Computed values

1. amorphous SiO2 with 4.1 OH per nm², band of the rock of CH3 bonded to N (mixed with the antisymmetric deformation of CH3 bonded to N; the highest in wavenumber of 3 such; 2 modes per cell) at the reacting site before the step O-H* + O-Hf(C5H5)(NMe2)2* → (O)2Hf(C5H5)(NMe2)* + HNMe2 (earlier: HfCp(NMe2)3 binds at O-H and loses NMe2 as HNMe2), 1.5 nm² cell: r²SCAN+rVV10 (remark: such values missed their lab check in r2SCAN+rVV10; one small patch, and a learned potential made the glass) intensity-weighted average harmonic wavenumber 1274 cm⁻¹
2. the product complex of the gas-phase ligand exchange Pt(CH3)3Cp + AlH3 → PtH(CH3)3 + AlH2Cp, singlet: ωB97X-D3(BJ) ΔS with respect to the free reactants at 298 K and 1 bar -167.4 J/(mol K), r(Pt–Al) for the extra bond linking the two reactants 2.46 angstrom, MBO(Pt–Al) for the additional bond between reactants 1 and 2 0.40, r(Pt–H) for the extra bond linking the two reactants 1.74 angstrom, MBO(Pt–H) for the additional bond between reactants 1 and 2 0.43, r(C–Al) for the extra bond linking the two reactants 2.06 angstrom
3. bare AlN(10-10) surface, surface N atom (bonded to 3 Al, and to Si of the adsorbate; 0.2 Å above the adsorbate-free surface's top heavy atom) beside reacted SiMe3(NMe2) (split into C4H12NSi (on Al and N) and CH3 (on Al)), coverage 1.08 × 10¹⁴ cm⁻²: r²SCAN on r²SCAN+rVV10 geometries (remark: other products may be lower) net Bader charge of the nitrogen atom in the ground state -2.38 e, q_Bader(N) with the core hole (hole charge included) -1.77 e
4. hydroxylated monoclinic ZrO2(-111), with 2.3 terminal OH, 2.3 bridging OH and 2.3 H2O per nm², reaction O-H* + Hf(NEtMe)4 → O-Hf(NEtMe)3* + HNEtMe (first ligand exchange), A = 1.33 nm² per surface cell: r²SCAN+rVV10 ΔE_ZPE of the overall reaction, from separated reactants to separated products 0.00 eV
5. Si(100)-(2×1), with one Cl on each dimer atom, etch step (*Si)2(*SiCl)Si• + NF3(g) → (*Si)2(*SiCl)SiF + NF2(g) (the dangling bond taking F from NF3), 1.18 nm² cell: HSE06-D3(BJ)//r²SCAN+rVV10 with a CCSD(T) cluster correction (remark: not checked against measurements) binding energy of the reactant to the surface (negative if bound) -0.12 eV, energy of the separated products relative to the separated reactants -3.27 eV, energy of reaction from infinitely separated reactants to surface-bound products prior to desorption -3.38 eV, desorption energy of the gas-phase product 0.11 eV
6. Σ5 (110)/(7-10)[001] asymmetric tilt grain boundary in bcc Mo: PBEsol + Landauer transport (remark: the same calculation in r2SCAN missed its lab check) area-specific resistance 1.01 fΩ m², average probability that an electron coming from the (110) grain is reflected 54.2 %, average probability that an electron coming from the (7-10) grain is reflected 56.9 %, G/A (Landauer) 0.5491 ×10¹⁵ S/m²
7. gaseous RhI4, name: rhodium tetraiodide: binary-encounter-Bethe (BEB) theory on Hartree-Fock orbitals with an ωB97M-V threshold (remark: not checked against measurements; its ionization threshold is unsure; Hartree-Fock's electronic state may differ from DFT's) kiz (Maxwellian, Te = 2 eV) 1.1e-15 m³/s, kiz (Maxwellian, Te = 3 eV) 8.1e-15 m³/s, kiz (Maxwellian, Te = 5 eV) 4.6e-14 m³/s, kiz (Maxwellian, Te = 10 eV) 2e-13 m³/s
8. polar orthorhombic (Pca21) Hf0.5Zr0.5O2 with Lu on 6.25% of the cation sites and compensating vacancies on 1.56% of the O sites, (001) film at +2% biaxial strain, one quasi-random Hf15Zr15Lu2O63 cell, single domain, axis 1 the long one and 3 along the polarization as counted from fluorite: r²SCAN+rVV10 (remark: not checked against measurements) effective piezoelectric coefficient d33,f of a clamped film along the film normal -5.49 pm/V
9. Ru(0001) with a (2×2) overlayer of 0.25 ML O in hcp hollow sites, MoOCl4 adsorbed, A = 1.01 nm² per cell: r²SCAN+rVV10 (remark: not checked against measurements) ΔE_ads for the molecularly adsorbed state (negative = stable) -3.51 eV
10. amorphous indium gallium oxide with an atomic In:Ga ratio of 2:1, O atom (bonded to 2 In and 1 Ga; 3.82 Å from the defect) at an O vacancy (charge 0; the missing O was bonded to 1 In and 2 Ga; nearest metals In at 1.7 Å, Ga at 1.8 Å, Ga at 2.5 Å, Ga at 3.3 Å and In at 3.4 Å): LAK on r²SCAN geometries (remark: such values missed their lab check; a learned potential made the glass; includes a lasting rearrangement of the glass) ¹⁷O quadrupole coupling C_Q (eQV_zz/h) 5.29 MHz
11. wz-Al0.67Sc0.33N with a cation-site Y concentration of 12.5%, cell and ions relaxed to zero stress, single Al26Sc16Y6N48 SQS cell: r²SCAN+rVV10 mean basal-plane Born effective charge of Al (⊥ c) 2.68 e, mean Z*33 of Al (3 ∥ c) 2.74 e, mean basal-plane Born effective charge of Sc (⊥ c) 3.02 e, mean Z*33 of Sc (3 ∥ c) 3.32 e, mean basal-plane Born effective charge of Y (⊥ c) 3.19 e, mean Z*33 of Y (3 ∥ c) 3.42 e
12. short-circuited WSi2/o-Hf0.5Zr0.5O2/WSi2 heterostructure (polar Pca2_1 phase, Si-terminated electrodes, all layers (001)-oriented), 8 cation planes thick, ordered alloy, tetragonal WSi2 strained to fit the film, abrupt single-domain model, polarization counted from cubic fluorite, polarized from bottom to top, with one O moved from the film's outermost layer into the electrode at the bottom interface, one per 53 Å², neutral cell, planes counted from the interface that the polarization points away from: r²SCAN+rVV10 (remark: not checked against measurements) out-of-plane polar offset Δz(cation–anion) at cation plane 2 0.33 angstrom, out-of-plane polar offset Δz(cation–anion) at cation plane 3 0.34 angstrom, out-of-plane polar offset Δz(cation–anion) at cation plane 4 0.34 angstrom, out-of-plane polar offset Δz(cation–anion) at cation plane 5 0.34 angstrom, out-of-plane polar offset Δz(cation–anion) at cation plane 6 0.35 angstrom, out-of-plane polar offset Δz(cation–anion) at cation plane 7 0.36 angstrom
13. zinc blende GaN with Sc on 25% of the cation sites, stress-free, one quasi-random Ga36Sc12N48 cell: DFT-r2SCAN (remark: the same calculation in HSE06 missed its lab check) computed band gap Eg (counting any defect levels) 2.80 eV
14. N DB with three Ga back bonds near the Al2SiO5/(0001) GaN interface, 1.1 Å into the GaN from interface 2, the N face, (000-1), of GaN against Al2SiO5, total charge +1, reaction: among the atoms of N-H + H on an anion, a step that breaks N-H, Al-O, O-H, O-Al, Al-O and Al-O and forms N-H, Al-O, O-Al, Al-O, O-Al and O-H: DFT-r2SCAN (remark: one path at one site in one model; a more direct path may be much lower; an end point may not be fully relaxed; more than one step, with one saddle converged; the path dips below its start; not checked against measurements) ETS − EIS 0.49 eV
15. a-InGaZnO (In:Ga:Zn = 5:1:6), O atom (neighbours In at 2.20 Å (which has 5 O), In at 2.21 Å (5 O), In at 2.30 Å (5 O), In at 2.37 Å (5 O); 2.26 Å from the defect) at an O vacancy holding one H (charge +1; as H on metal; the missing O was bonded to 4 In; nearest metals In at 1.9 Å, In at 2.3 Å, In at 2.3 Å, In at 2.4 Å and In at 3.8 Å): LAK on r²SCAN geometries (remark: such values missed their lab check; a learned potential made the glass) ¹⁷O quadrupole coupling C_Q (eQV_zz/h) 2.09 MHz, EFG asymmetry parameter η 0.53
16. reaction Ti(C6H6)* → Ti(cyclo[CCHCHCHCHCH])* + H* on N/Ti-terminated TiN(100): optB88-vdW//rev-vdW-DF2 (remark: this method puts whole depositions too far uphill) reaction energy at infinite separation of the adsorbed species 1.01 eV
17. OH-covered bixbyite-type In2O3(111) with 3.4 nm⁻² bridge-bonded OH, after one-for-one Br-for-OH exchange of 2.3 OH nm⁻², surface area of 1.78 nm² per cell: r²SCAN+rVV10 (remark: from a provisional projection) pre-modification mean ICOHP of the back bonds to O that survive, at surface In that becomes bonded to 1 added Br -3.46 eV, mean ICOHP per intact In–O back bond in the modified surface, surface In carrying 1 added Br -3.54 eV
18. adlayer of vtms on Al-terminated θ-CuAl2(001), 1.46 nm² cell, vtms: vinyltrimethylsilane, SiC5H12: optB88-vdW//rev-vdW-DF2 (remark: not checked against measurements) adsorption energy per adsorbate averaged over the adlayer, 0.7 per square nanometre, negative if bound -1.58 eV, adsorption energy per adsorbate averaged over the adlayer, 1.4 per square nanometre, negative if bound -1.66 eV, adsorption energy per adsorbate averaged over the adlayer, 2.1 per square nanometre, negative if bound -1.64 eV, adsorption energy per adsorbate averaged over the adlayer, 2.7 per square nanometre, negative if bound -1.69 eV
19. an isolated pair of neutral Rb and Bi atoms, lowest electronic state found, classical scattering by the repulsive part of the potential, Bi striking Rb at rest, by laboratory energy: scalar-relativistic r²SCAN (remark: not checked against measurements) nuclear stopping cross section at 345 eV 836 eV Å², nuclear stopping cross section at 1034 eV 1560 eV Å², nuclear stopping cross section at 3445 eV 2910 eV Å², nuclear stopping cross section at 10335 eV 4740 eV Å²
20. reaction Pt(MeCp)(CH3)3* → Pt(MeCp)(CH2)(CH3)2* + H* on Pt(111): rev-vdW-DF2 (remark: this method puts whole depositions too far uphill) reaction energy at infinite separation of the adsorbed species -1.52 eV
21. zinc-blende aluminum antimonide, Ge-for-Sb substitution (Ge_{Sb}), charge state -1, free-carrier scattering neglected, defect concentration 1 × 10²⁰ cm⁻³: HSE06 (partly with r²SCAN force constants) + T-matrix and Boltzmann transport (remark: the same calculation in r2SCAN missed its lab check on dopants that give free carriers; the defect's scattering is probably a little low) κL reduction at 300 K 34 %, defect-induced thermal resistivity at 300 K 7.6 m K/kW
22. ordered Hf0.5Zr0.5O2 [Pc], complex formed by a H interstitial and an Y-for-Zr substitution (H_{i}–Y_{Zr}), polar orthorhombic phase, Hf and Zr in alternate (001) planes, charge -2, C1 symmetry, local vibrational mode: the 3rd highest of 3: DFT-r2SCAN change in harmonic wavenumber upon deuteration at the defect's H site -281.3 cm⁻¹, harmonic isotopic frequency ratio ω_H/ωD (D substituted for the H atom of the defect) 1.339
23. H-covered Si0.75Ge0.25(001)-2×1, strained to the lattice of Si (−1.0%), reaction H* + H* → H2(g) (recombinative desorption) at neighbouring atoms of two dimers in one row (Si-H and Si-H), 2.36 nm² cell: r²SCAN+rVV10 (remark: this method missed its lab check on barriers; one random arrangement of the alloy) energy barrier 2.35 eV, energy barrier of the reverse surface reaction, from adsorbed products 0.05 eV, ΔE‡_overall, largest rise from any state to a subsequent one, desorption step included 2.35 eV
24. reaction Al(C2H5)(acac)* → Al(acac)* + C2H5* on Al-terminated RuAl(100), acac: acetylacetonate: rev-vdW-DF2 (remark: this method puts whole depositions too far uphill) reaction energy at infinite separation of the adsorbed species 0.70 eV
25. Zr(NH2)2⁺ + Cl + 2e⁻ channel in electron ionization of gaseous ZrCl(NH2)2: ωB97M-V//ωB97X-D3(BJ) (remark: not checked against measurements) thermochemical onset at 0 K 11.45 eV
26. a-TiO2 with a surface OH coverage of 4.1 per nm², reaction O-H* + Ru(PhEt)(Et-chd) → O-Ru(PhEt)(Et-chd·H)* (Ru(PhEt)(Et-chd) = (1-ethyl-1,4-cyclohexadiene)(ethylbenzene)ruthenium), at a gas pressure of 10 Pa, in a 1.46 nm² simulation cell: transition-state theory on rev-vdW-DF2//r²SCAN+rVV10 (remark: this method missed its lab check on sticking probabilities; a higher saddle may lie on the way; a lower path may exist; one patch of a glass that a learned potential made; the saddle covers only part of the step) log10 of the rate constant of the reverse reaction in s⁻¹ at 250 °C 5.1
27. the reaction CH3C(O)CHC(CH2)O* → CH3C(O)CHCCH2* + O* on Si-terminated NiSi2(111): harmonic transition-state theory on RPBE//rev-vdW-DF2 (remark: the surface itself rearranges) log10(k1/s⁻¹), forward step, T = 200 °C 6.4, log10(k1/s⁻¹), forward step, T = 300 °C 7.4, log10(k1/s⁻¹), forward step, T = 400 °C 8.2, log10 of the reverse rate constant in s⁻¹ at 300 °C, per site at unit coverages 8.0
28. tetragonal (P42/nmc) ZrO2 with Ga on 6.25% of the cation sites and compensating vacancies on 1.56% of the O sites, clamped to the polar phase's (001) plane at 0% biaxial strain, in its own lowest orientation, one quasi-random Zr30Ga2O63 cell: r²SCAN+rVV10 volume per cation 33.65 Å3, average biaxial film stress σf (compressive negative) 1.1 GPa
29. zinc-blende GaSb [F-43m], interstitial Cu: DD-RSH-CAM (remark: a lower state may be missing; this method missed its lab check) upper limit of the stable charge-state range 1 e
30. amorphous In-Ga-Zn oxide (In:Ga:Zn = 1:2:1), O atom (bonded to 2 Ga and 1 Zn; 2.48 Å from the defect) at an O vacancy (charge +2; the missing O was bonded to 3 Ga; nearest metals Ga at 2.0 Å, Ga at 2.1 Å, Ga at 2.2 Å, Zn at 2.7 Å and Zn at 3.1 Å): DFT-r2SCAN (remark: such values missed their lab check; a learned potential made the glass) ¹⁷O quadrupole coupling C_Q (eQV_zz/h) 4.93 MHz, EFG asymmetry parameter η 0.50
31. 3C-SiC (F-43m) with As on 0.926% of the Si sites (4.5×10²⁰ cm⁻³), periodic array of neutral dopants, at the undoped r2SCAN lattice, no spin-orbit coupling: TASK on r²SCAN geometries (remark: the same calculation in HSE06 missed its lab check) EF relative to the VB edge 2.293 eV, optical (conductivity) effective mass of electrons 0.309 m_0, unscreened plasma energy ħω_p 1.41 eV
32. a-InGaZnO (In:Ga:Zn = 4:2:3), In atom (neighbours O at 2.06, 2.10, 2.11, 2.13 and 2.20 Å; nearest metal In at 3.13 Å; 5.08 Å from the defect) at an O vacancy (charge +1; the missing O was bonded to 1 In, 1 Ga and 1 Zn; nearest metals Ga at 1.9 Å, Zn at 2.3 Å, In at 2.6 Å, Zn at 3.0 Å and In at 3.5 Å): DFT-r2SCAN (remark: not checked against measurements; a learned potential made the glass; it may ionize in a larger cell; this method's Ga and In couplings were 30 to 70% too small in two measured radicals; the isotropic part lacks core polarization; this form is never the stable one in HSE06) Fermi contact term for ¹¹⁵In 59.8 MHz, weakest principal hyperfine coupling to the indium-115 nucleus 57.9 MHz, principal ¹¹⁵In hyperfine coupling constant of intermediate magnitude 58.3 MHz, A_max(¹¹⁵In) (hyperfine principal value of largest magnitude) 63.2 MHz